Relaxed structures from a DFT study of Pb on Ge's site at the 90° Shockley partial in Ge (Fd-3m)

They can include metastable forms and reference structures, such as a clean host or a free molecule. Learned potentials proposed many of the starting structures, and made any amorphous part.

The defect in the dipole's cell (Ge575Pb, charge -2), relaxed in r2SCAN:
576
Lattice="19.6782 -19.7375 0.0104 21.9969 19.7375 -0.0297 0 0 16.0607" pbc="T T T"
Ge 20.507 -16.856 0.017
Ge 22.787 -16.02 0.013
Ge 15.735 -13.565 0.021
Ge 22.692 -13.564 0.012
Ge 18.052 -12.736 0.02
Ge 24.97 -12.701 0.008
Ge 11.008 -10.295 0.017
Ge 18.02 -10.268 0.015
Ge 24.938 -10.262 0.006
Ge 20.342 -9.45 0.012
Ge 20.371 -6.988 0.011
Ge 27.246 -7.019 -0.002
Ge 15.726 -6.156 0.005
Ge 22.695 -6.164 0.008
Ge 29.547 -6.229 0.02
Ge 8.611 -6.14 0.003
Ge 29.568 -3.798 0.03
Ge 15.828 -3.687 0.003
Ge 22.802 -3.702 0.009
Ge 3.825 -2.875 0.012
Ge 18.2 -2.878 0.004
Ge 25.134 -2.879 0
Ge 18.521 -0.427 0.006
Ge 1.134 0.415 0.03
Ge 20.853 0.418 -0.01
Ge 35.523 2.817 0.013
Ge 21.155 2.87 -0.005
Ge 14.359 3.017 0.01
Ge 30.624 3.581 0.034
Ge 23.501 3.701 -0.003
Ge 37.826 3.705 0.003
Ge 16.662 3.763 -0.003
Ge 30.654 6.087 0.012
Ge 16.723 6.198 0
Ge 23.613 6.163 -0.007
Ge 33.002 6.937 -0.003
Ge 19.028 7.005 -0.007
Ge 25.955 6.974 -0.002
Ge 25.984 9.445 -0.009
Ge 12.159 9.457 -0.016
Ge 19.048 9.452 -0.005
Ge 14.459 10.254 0.019
Ge 21.35 10.282 -0.013
Ge 28.314 10.268 0.003
Ge 21.314 12.739 -0.016
Ge 28.288 12.744 -0.015
Ge 16.717 13.51 -0.02
Ge 23.618 13.565 -0.019
Ge 23.52 16.026 -0.019
Ge 18.894 16.839 -0.021
Ge 31.881 -3.122 0.113
Ge 3.498 -0.412 0.077
Ge 7.95 0.452 0.063
Ge 14.431 12.686 0.053
Ge 13.925 0.64 0.268
Pb 32.399 -0.561 0.676
Ge 11.604 0.648 1.295
Ge 34.897 -0.612 1.807
Ge 11.043 3 1.833
Ge 12.194 -6.079 1.944
Ge 12.232 -3.576 1.866
Ge 24.337 0.405 1.943
Ge 8.717 7.067 1.935
Ge 17.049 -16.856 2.027
Ge 19.342 -16.015 2.026
Ge 19.234 -13.558 2.023
Ge 26.125 -13.527 1.999
Ge 14.506 -12.789 2.028
Ge 21.536 -12.733 2.018
Ge 14.503 -10.294 2.013
Ge 21.5 -10.276 2.016
Ge 28.377 -10.25 1.982
Ge 16.84 -9.459 2.025
Ge 30.691 -9.496 2.002
Ge 9.838 -9.433 2.025
Ge 23.802 -9.442 2.016
Ge 30.684 -7.077 2.011
Ge 16.873 -6.98 2.023
Ge 23.826 -6.991 2.016
Ge 9.842 -6.926 2.006
Ge 19.217 -6.168 2.021
Ge 26.134 -6.174 2.008
Ge 5.029 -3.685 2.024
Ge 19.324 -3.701 2.021
Ge 26.227 -3.72 2.012
Ge 35.233 -3.017 2.016
Ge 21.671 -2.874 2.013
Ge 7.35 -2.826 2.036
Ge 14.673 -2.813 1.99
Ge 21.965 -0.42 1.989
Ge 28.755 -0.446 1.996
Ge 17.491 0.424 2.036
Ge 39.371 0.417 1.987
Ge 4.268 2.887 2.013
Ge 17.722 2.88 2.009
Ge 24.66 2.858 1.991
Ge 34.174 3.531 2.019
Ge 27.055 3.643 1.992
Ge 20.043 3.705 2.006
Ge 6.512 3.769 1.978
Ge 13.273 3.896 1.991
Ge 27.133 6.127 1.994
Ge 34.165 6.056 2.002
Ge 20.15 6.162 2
Ge 13.3 6.301 2.006
Ge 29.492 6.928 2.038
Ge 15.61 7.032 2.008
Ge 22.468 6.995 2
Ge 29.507 9.431 2.005
Ge 15.612 9.459 2.021
Ge 22.5 9.457 1.997
Ge 17.904 10.28 2.002
Ge 24.821 10.281 1.996
Ge 17.864 12.723 2.001
Ge 24.795 12.748 1.992
Ge 20.15 13.557 1.994
Ge 27.114 13.584 1.994
Ge 20.048 16.008 1.988
Ge 22.327 16.848 1.987
Ge 22.019 19.31 1.999
Ge 32.975 -6.284 2.109
Ge 28.539 -2.916 2.05
Ge 15.18 -0.385 2.077
Ge 4.674 0.437 2.082
Ge 31.691 2.821 2.148
Ge 32.96 -3.861 2.153
Ge 7.086 -0.354 2.188
Ge 30.955 0.481 2.607
Ge 11.748 -0.359 3.597
Ge 11.126 -2.763 3.904
Ge 35.825 0.369 3.879
Ge 9.889 3.853 3.857
Ge 9.873 6.275 3.918
Ge 20.515 -16.85 4.033
Ge 22.794 -16.01 4.031
Ge 15.732 -13.579 4.028
Ge 22.691 -13.559 4.025
Ge 18.05 -12.747 4.03
Ge 24.978 -12.728 4.018
Ge 11.008 -10.297 4.027
Ge 18.02 -10.281 4.026
Ge 24.938 -10.285 4.018
Ge 20.34 -9.461 4.024
Ge 27.231 -9.466 3.998
Ge 13.335 -9.425 4.014
Ge 20.37 -7 4.023
Ge 27.231 -7.039 4.012
Ge 13.35 -6.922 3.983
Ge 29.542 -6.305 4.014
Ge 22.687 -6.17 4.022
Ge 8.678 -6.056 4.024
Ge 15.71 -6.128 4.029
Ge 29.566 -3.898 4.033
Ge 36.335 -3.787 4.046
Ge 22.79 -3.714 4.017
Ge 15.786 -3.647 4.033
Ge 8.668 -3.535 4.013
Ge 3.796 -2.883 4.023
Ge 18.18 -2.864 4.032
Ge 25.109 -2.891 4.016
Ge 3.477 -0.42 4.029
Ge 25.315 -0.434 4.004
Ge 38.212 -0.437 3.96
Ge 1.151 0.426 4.009
Ge 20.868 0.415 4.033
Ge 27.617 0.38 3.974
Ge 28.163 2.81 4.039
Ge 35.504 2.833 3.996
Ge 14.299 2.908 3.973
Ge 21.166 2.869 4.009
Ge 7.625 3.015 4.011
Ge 16.61 3.712 4.011
Ge 23.514 3.697 4
Ge 37.822 3.692 3.999
Ge 16.703 6.164 4.013
Ge 23.624 6.164 4
Ge 33.001 6.935 4.019
Ge 19.012 6.985 4.006
Ge 25.968 6.98 3.999
Ge 12.161 7.069 4.011
Ge 19.038 9.436 4.004
Ge 12.153 9.486 4.02
Ge 26.002 9.459 3.996
Ge 14.468 10.235 4.04
Ge 21.341 10.272 4.005
Ge 28.338 10.297 4.007
Ge 21.306 12.729 4.001
Ge 28.336 12.792 3.994
Ge 16.721 13.511 4.026
Ge 23.608 13.555 3.998
Ge 23.501 16.013 3.994
Ge 18.899 16.843 4
Ge 18.498 -0.413 4.082
Ge 14.038 0.449 4.055
Ge 30.64 6.117 4.091
Ge 14.45 12.654 4.077
Ge 31.791 -2.985 4.175
Ge 30.592 3.625 4.183
Ge 8.055 0.626 4.293
Ge 31.2 -0.649 4.802
Ge 10.365 0.638 5.331
Ge 28.876 -0.651 5.785
Ge 10.925 2.979 5.862
Ge 17.027 -16.862 6.042
Ge 19.328 -16.026 6.042
Ge 19.226 -13.566 6.04
Ge 26.124 -13.511 6.039
Ge 14.555 -12.74 6.037
Ge 21.529 -12.741 6.036
Ge 14.526 -10.263 6.018
Ge 21.491 -10.285 6.034
Ge 28.384 -10.259 6
Ge 23.793 -9.459 6.026
Ge 30.684 -9.462 6.036
Ge 9.836 -9.439 6.037
Ge 16.857 -9.446 6.032
Ge 16.885 -6.977 6.026
Ge 23.81 -7.013 6.029
Ge 30.677 -7.041 6.046
Ge 9.843 -6.934 6.027
Ge 19.226 -6.168 6.03
Ge 26.115 -6.21 6.021
Ge 12.19 -6.087 6.007
Ge 26.168 -3.776 6.027
Ge 5.014 -3.706 6.017
Ge 19.335 -3.707 6.027
Ge 12.218 -3.586 5.975
Ge 28.469 -3.033 6.016
Ge 21.679 -2.877 6.029
Ge 35.172 -2.926 6.028
Ge 7.316 -2.822 6.011
Ge 34.899 -0.458 5.965
Ge 21.965 -0.424 6.039
Ge 24.289 0.425 6.026
Ge 39.376 0.414 5.959
Ge 4.274 2.899 6.026
Ge 17.707 2.87 6.02
Ge 24.632 2.875 6.02
Ge 13.236 3.74 5.991
Ge 20.038 3.697 6.014
Ge 27.004 3.688 6.021
Ge 34.323 3.67 6.038
Ge 6.522 3.792 6.039
Ge 34.231 6.146 6.022
Ge 13.27 6.184 6.001
Ge 20.146 6.158 6.013
Ge 27.111 6.158 6.019
Ge 8.733 7.047 5.954
Ge 15.578 6.984 6.023
Ge 22.469 6.983 6.01
Ge 15.597 9.422 6.041
Ge 22.5 9.446 6.008
Ge 29.493 9.467 6.029
Ge 17.898 10.242 6.017
Ge 24.821 10.267 6.007
Ge 17.872 12.683 6.016
Ge 24.79 12.734 6.001
Ge 20.149 13.554 6.01
Ge 27.106 13.567 6
Ge 20.058 16.011 6.007
Ge 22.338 16.851 6.005
Ge 22.054 19.32 5.989
Ge 32.975 -6.264 6.083
Ge 32.949 -3.84 6.131
Ge 14.628 -2.815 6.066
Ge 6.807 -0.385 6.12
Ge 4.505 0.432 6.061
Ge 17.32 0.427 6.092
Ge 31.997 2.81 6.145
Ge 29.458 6.986 6.062
Ge 14.894 -0.347 6.194
Ge 32.627 0.398 6.461
Ge 10.227 -0.388 7.607
Ge 10.848 -2.799 7.909
Ge 27.907 0.348 7.867
Ge 36.039 0.378 7.938
Ge 9.891 3.841 7.904
Ge 20.513 -16.854 8.048
Ge 22.792 -16.016 8.044
Ge 22.697 -13.559 8.042
Ge 24.975 -12.693 8.038
Ge 11.007 -10.293 8.047
Ge 18.02 -10.269 8.045
Ge 24.947 -10.251 8.036
Ge 13.342 -9.451 8.029
Ge 20.341 -9.45 8.043
Ge 27.248 -9.434 8.01
Ge 13.372 -6.963 8
Ge 20.37 -6.988 8.042
Ge 27.265 -6.995 8.028
Ge 15.725 -6.156 8.035
Ge 22.693 -6.165 8.039
Ge 29.573 -6.193 8.049
Ge 8.611 -6.139 8.033
Ge 36.323 -3.798 8.011
Ge 8.525 -3.663 8.02
Ge 15.827 -3.687 8.034
Ge 22.796 -3.703 8.04
Ge 3.827 -2.876 8.043
Ge 18.198 -2.879 8.036
Ge 25.125 -2.879 8.032
Ge 18.515 -0.427 8.04
Ge 25.493 -0.432 7.965
Ge 38.346 -0.436 7.989
Ge 20.845 0.419 8.026
Ge 28.205 2.815 7.987
Ge 35.53 2.818 8.044
Ge 7.674 2.918 8.021
Ge 21.151 2.87 8.027
Ge 14.36 3.016 8.04
Ge 23.497 3.703 8.028
Ge 37.831 3.706 8.035
Ge 16.663 3.759 8.027
Ge 30.648 6.094 8.044
Ge 16.725 6.193 8.029
Ge 23.61 6.164 8.024
Ge 9.866 6.262 7.961
Ge 32.998 6.938 8.027
Ge 12.165 7.034 8.003
Ge 19.029 7.003 8.024
Ge 25.951 6.977 8.029
Ge 25.982 9.447 8.022
Ge 12.159 9.455 8.012
Ge 19.05 9.45 8.027
Ge 14.459 10.252 8.046
Ge 21.352 10.28 8.017
Ge 28.31 10.277 8.036
Ge 21.317 12.736 8.015
Ge 28.286 12.751 8.017
Ge 16.72 13.505 8.011
Ge 23.62 13.564 8.012
Ge 23.522 16.024 8.012
Ge 18.895 16.834 8.012
Ge 15.736 -13.565 8.051
Ge 18.053 -12.736 8.05
Ge 29.607 -3.748 8.06
Ge 3.506 -0.412 8.108
Ge 1.146 0.418 8.062
Ge 7.951 0.452 8.093
Ge 30.619 3.591 8.073
Ge 14.432 12.685 8.079
Ge 31.919 -2.981 8.177
Ge 13.925 0.639 8.298
Ge 32.486 -0.641 8.722
Ge 11.604 0.648 9.325
Ge 34.797 -0.63 9.77
Ge 12.231 -3.576 9.897
Ge 11.043 2.999 9.863
Ge 26.126 -13.526 10.029
Ge 21.538 -12.732 10.048
Ge 14.502 -10.294 10.043
Ge 21.501 -10.275 10.045
Ge 28.377 -10.25 10.012
Ge 30.691 -9.498 10.03
Ge 23.803 -9.441 10.046
Ge 30.682 -7.08 10.038
Ge 23.828 -6.991 10.045
Ge 9.842 -6.925 10.037
Ge 26.136 -6.173 10.037
Ge 12.193 -6.078 9.975
Ge 26.226 -3.721 10.039
Ge 35.221 -3.022 10.04
Ge 21.668 -2.874 10.045
Ge 14.672 -2.814 10.021
Ge 28.778 -0.455 9.988
Ge 21.96 -0.419 10.025
Ge 24.329 0.408 9.979
Ge 39.385 0.419 10.013
Ge 4.27 2.887 10.043
Ge 17.722 2.88 10.041
Ge 24.656 2.861 10.022
Ge 34.174 3.533 10.04
Ge 27.05 3.647 10.021
Ge 20.042 3.705 10.039
Ge 6.513 3.77 10.008
Ge 13.273 3.895 10.021
Ge 27.129 6.13 10.024
Ge 34.164 6.056 10.028
Ge 20.149 6.161 10.033
Ge 13.3 6.3 10.035
Ge 15.612 7.028 10.035
Ge 22.467 6.995 10.032
Ge 8.717 7.067 9.964
Ge 29.504 9.438 10.035
Ge 15.615 9.453 10.045
Ge 22.5 9.457 10.029
Ge 17.904 10.278 10.033
Ge 24.821 10.281 10.028
Ge 17.866 12.722 10.032
Ge 24.795 12.748 10.023
Ge 20.153 13.554 10.024
Ge 27.113 13.586 10.027
Ge 20.051 16.004 10.019
Ge 22.329 16.846 10.018
Ge 22.03 19.309 10.026
Ge 17.055 -16.856 10.056
Ge 19.346 -16.014 10.056
Ge 19.236 -13.557 10.053
Ge 14.506 -12.79 10.057
Ge 16.839 -9.459 10.055
Ge 9.837 -9.431 10.055
Ge 16.872 -6.98 10.053
Ge 32.971 -6.289 10.125
Ge 19.216 -6.168 10.052
Ge 5.03 -3.684 10.056
Ge 19.322 -3.701 10.053
Ge 28.536 -2.916 10.075
Ge 7.351 -2.826 10.067
Ge 15.178 -0.386 10.111
Ge 4.679 0.438 10.113
Ge 17.489 0.424 10.07
Ge 31.71 2.763 10.139
Ge 29.486 6.938 10.062
Ge 32.957 -3.866 10.177
Ge 7.09 -0.354 10.219
Ge 31.065 0.358 10.414
Ge 11.746 -0.359 11.629
Ge 11.125 -2.762 11.936
Ge 35.802 0.355 11.856
Ge 9.889 3.852 11.886
Ge 9.873 6.274 11.947
Ge 24.978 -12.728 12.048
Ge 24.937 -10.286 12.048
Ge 27.23 -9.468 12.028
Ge 13.334 -9.426 12.043
Ge 27.23 -7.041 12.041
Ge 13.349 -6.923 12.013
Ge 29.54 -6.311 12.042
Ge 22.794 -3.71 12.046
Ge 8.668 -3.535 12.044
Ge 25.115 -2.887 12.042
Ge 25.348 -0.43 12.021
Ge 38.203 -0.439 11.96
Ge 1.157 0.427 12.037
Ge 27.663 0.378 11.983
Ge 35.501 2.826 12.013
Ge 14.298 2.909 12.004
Ge 21.166 2.869 12.041
Ge 7.625 3.014 12.041
Ge 16.609 3.713 12.043
Ge 23.514 3.698 12.033
Ge 37.819 3.688 12.024
Ge 16.702 6.165 12.044
Ge 23.623 6.164 12.033
Ge 33.001 6.931 12.045
Ge 19.011 6.985 12.038
Ge 25.967 6.98 12.031
Ge 12.161 7.068 12.04
Ge 19.038 9.436 12.036
Ge 12.152 9.485 12.048
Ge 26.002 9.459 12.028
Ge 21.34 10.272 12.037
Ge 28.338 10.297 12.04
Ge 21.306 12.728 12.032
Ge 28.336 12.792 12.026
Ge 23.608 13.555 12.029
Ge 23.502 16.012 12.024
Ge 18.899 16.844 12.027
Ge 20.517 -16.85 12.063
Ge 22.795 -16.01 12.061
Ge 15.731 -13.581 12.056
Ge 22.691 -13.559 12.056
Ge 18.049 -12.748 12.059
Ge 11.007 -10.3 12.056
Ge 18.02 -10.282 12.055
Ge 20.341 -9.46 12.054
Ge 20.372 -6.998 12.052
Ge 22.69 -6.167 12.051
Ge 8.677 -6.056 12.056
Ge 15.709 -6.129 12.059
Ge 29.566 -3.906 12.054
Ge 36.33 -3.774 12.076
Ge 15.785 -3.648 12.064
Ge 3.797 -2.882 12.054
Ge 18.179 -2.864 12.064
Ge 3.482 -0.419 12.059
Ge 18.499 -0.412 12.116
Ge 20.869 0.415 12.068
Ge 14.036 0.45 12.087
Ge 28.165 2.812 12.062
Ge 30.641 6.102 12.097
Ge 14.469 10.228 12.06
Ge 14.454 12.645 12.09
Ge 16.718 13.52 12.051
Ge 31.8 -3.017 12.195
Ge 30.597 3.609 12.159
Ge 8.055 0.626 12.324
Ge 31.229 -0.66 12.688
Ge 10.364 0.639 13.363
Ge 28.93 -0.651 13.788
Ge 10.925 2.98 13.893
Ge 14.529 -10.258 14.048
Ge 28.381 -10.264 14.03
Ge 12.19 -6.087 14.038
Ge 5.014 -3.706 14.048
Ge 12.217 -3.586 14.006
Ge 28.482 -3.03 14.039
Ge 7.316 -2.822 14.042
Ge 34.923 -0.446 13.969
Ge 39.37 0.415 13.968
Ge 24.638 2.873 14.049
Ge 13.235 3.742 14.022
Ge 20.037 3.697 14.045
Ge 27.01 3.685 14.049
Ge 13.269 6.186 14.032
Ge 20.145 6.159 14.044
Ge 27.115 6.155 14.048
Ge 34.239 6.155 14.05
Ge 8.731 7.043 13.983
Ge 22.469 6.984 14.042
Ge 22.5 9.447 14.04
Ge 17.895 10.247 14.046
Ge 24.821 10.267 14.038
Ge 17.868 12.689 14.043
Ge 24.79 12.734 14.032
Ge 20.147 13.556 14.039
Ge 27.106 13.566 14.032
Ge 20.057 16.013 14.036
Ge 22.338 16.852 14.033
Ge 22.05 19.32 14.008
Ge 17.023 -16.862 14.068
Ge 19.325 -16.027 14.07
Ge 19.225 -13.566 14.07
Ge 26.122 -13.513 14.069
Ge 14.56 -12.734 14.065
Ge 21.529 -12.742 14.066
Ge 21.491 -10.285 14.064
Ge 23.793 -9.459 14.055
Ge 30.681 -9.467 14.065
Ge 9.837 -9.442 14.067
Ge 16.86 -9.443 14.061
Ge 16.888 -6.975 14.056
Ge 23.812 -7.01 14.058
Ge 30.673 -7.048 14.074
Ge 9.842 -6.936 14.058
Ge 32.982 -6.298 14.099
Ge 19.229 -6.166 14.06
Ge 26.117 -6.207 14.05
Ge 32.955 -3.886 14.14
Ge 26.177 -3.77 14.052
Ge 19.339 -3.706 14.057
Ge 21.685 -2.875 14.059
Ge 35.158 -2.922 14.059
Ge 14.627 -2.815 14.097
Ge 21.984 -0.424 14.066
Ge 4.504 0.432 14.093
Ge 17.318 0.428 14.123
Ge 24.317 0.421 14.051
Ge 4.273 2.898 14.057
Ge 17.706 2.872 14.052
Ge 31.994 2.86 14.122
Ge 34.332 3.682 14.059
Ge 6.522 3.791 14.069
Ge 15.576 6.988 14.054
Ge 29.467 6.968 14.083
Ge 15.595 9.427 14.07
Ge 29.497 9.455 14.054
Ge 6.806 -0.385 14.152
Ge 14.893 -0.347 14.225
Ge 32.651 0.473 14.263
Ge 10.226 -0.388 15.638
Ge 10.847 -2.799 15.94
Ge 27.95 0.345 15.893
Ge 9.891 3.841 15.935
Ge 27.237 -9.451 16.04
Ge 13.373 -6.963 16.03
Ge 36.321 -3.792 16.041
Ge 25.521 -0.435 15.994
Ge 38.355 -0.43 16.004
Ge 36.051 0.38 15.97
Ge 28.211 2.813 16.016
Ge 9.866 6.262 15.992
Ge 12.165 7.036 16.034
Ge 13.344 -9.451 16.059
Ge 8.525 -3.664 16.05
Ge 7.674 2.918 16.051
